DFT results

We ran PBEsol+D3(BJ) on Cs2SbOF5 (I4mm, No. 107) (remark: doubtful: it includes the strain energy of another functional's geometry) and found that its formation energy is -2.48 eV atom⁻¹.
When the (100) facet of AgIBr2 (C2/m, No. 12) (thickness t = 7.4 Å) is calculated with DFT-PBEsol, the ionization potential is 5.51 eV.
When a gallium-for-vanadium substitution (Ga_V) in wakefieldite (yttrium orthovanadate) (1/8 substitution) is calculated with DFT-HSE06 (remark: doubtful: it includes the strain energy of another functional's geometry), the energy of substitution is 8.54 eV.
When the (10-11) facet of Y2Hf2Ir3 (R-3m, No. 166) (thickness t = 3.9 Å) is calculated with DFT-r2SCAN, the E_vac − E_F is 2.77 eV.
We ran DFT-HSE06 on KAgCO3 (Ibca) and found that its calculated max. energy gap near E_F is 3.826 eV and its calculated occupied-unoccupied gap is 3.826 eV.
When a zirconium-for-lanthanum substitution (Zr_La) (9-fold site) in La4NiGa3 (Pmm2, No. 25) (1/16 substitution) is calculated with DFT-r2SCAN, the energy of substitution is 0.58 eV.
We ran DFT (LDA) on a two-dimensional crystal of Ta2NiS4 (P-3m1, No. 164) (1-layer) and found that its E_vac − E_F is 5.82 eV.
We ran DFT-r2SCAN on the neutral silicon vacancy (V_Si) (site 4 of 5) in Ge4Si5C3 (P3m1, No. 156) (48 atoms per supercell) and found that its largest atomic shift in the host crystal is 1.833 Å.
When MgCdZn4S6 (Cm, No. 8) is calculated with PBEsol+D3 (remark: doubtful: it includes the strain energy of another functional's geometry), the formation energy is -0.95 eV atom⁻¹.
When ordered LiCdInTe2.5Se0.5 (P1, No. 1) is calculated with DFT-r2SCAN, the compression modulus is 30 GPa.
When ScZrSnC (P6_3mc, No. 186) is calculated with DFT-PBEsol, the lowest optical-branch frequency at the BZ center (negative for an imaginary mode) is 61.98 1/cm.
When a neutral Au vacancy (12-fold site) in Au8AgIn2 (Immm) (33-atom cell) is calculated with DFT-r2SCAN, the electronic density of states near the Fermi level (within about 0.4 eV) is 0.310 states/eV per atom.
When the (001) facet of Zr4Ag (I4/mmm, No. 139) (thickness t = 10.6 Å) is calculated with MS-PBEl, the E_vac − E_F is 3.85 eV.
We ran r2SCAN+rVV10 on the neutral nickel vacancy (V_Ni) in Ba2RhNi (R3m, No. 160) (28 atoms per supercell) and found that its electronic density of states near the Fermi level (within about 0.4 eV) is 0.847 states/eV per atom, its DOS spin polarization near E_F is -6.53 %, its net μ_spin per cell is 4.978 μ_B and its largest atomic spin magnetic moment is 0.157 μ_B.
We ran DFT-r2SCAN on InAl4AsSb4 (Imm2) and found that its cell volume per atom is 29.2 Å3/atom.
We ran DFT-PBEsol on the (100) facet of Pd3Au (I4/mmm, No. 139) (thickness t = 7.9 Å) and found that its γ_surf is 1.78 J m⁻².